Simulation summary

Cr2TeO6 [P4_2/mnm] | HSE06 | ΔEf: -1.78 eV per atom
KRuIr3As4 [Pma2] | r²SCAN | ΔEf: -0.43 eV per atom
Li4Ho3ScTe8 (lithium holmium scandium telluride) [R-3m] | r²SCAN+rVV10 | ΔEf: -1.48 eV per atom
SbSe2 [C2/m] | r²SCAN+rVV10 | ΔEf: -0.23 eV per atom
LiMnSe2 (lithium manganese selenide) [P-3m1] | r²SCAN | ΔEf: -1.01 eV per atom
Ba32Y15AgO48F16 [Cm] | r²SCAN | ΔEf: -3.40 eV per atom
InAl3Sb3As [Pmc21] | r²SCAN | ΔEf: -0.31 eV per atom
PdAu2Se (palladium gold selenide) [Cmcm] | r²SCAN | ΔEf: 0.00 eV per atom
Ca10V6O25 (calcium vanadium oxide) [P-6] | r²SCAN+rVV10 | ΔEf: -3.13 eV per atom
Li3CuGaAl3Ge8N16 [P1] | r²SCAN | ΔEf: -0.62 eV per atom
Mg-Zr-Zn compound MgZrZn4 [F-43m] | r²SCAN | ΔEf: -0.15 eV per atom
AgSbO3 (silver metaantimonate) [Pmma] | SCAN | ΔEf: -1.05 eV per atom
Ni10Ir5OsTe32 (nickel iridium osmium telluride) [C2] | r²SCAN | ΔEf: -0.24 eV per atom
Cs-Pd-Bi compound CsPdBi [P2_1/m] | rev-vdW-DF2 | ΔEf: -0.35 eV per atom
Na3TlLa4Se8 (sodium thallium lanthanum selenide) [R-3m] | r²SCAN+rVV10 | ΔEf: -1.91 eV per atom
claudetite (arsenious oxide) [P2_1/c] | r²SCAN+D4 | ΔEf: -1.29 eV per atom [measured: formation enthalpy = -654.8 kJ/mol (monoclinic (claudetite), 298 K)]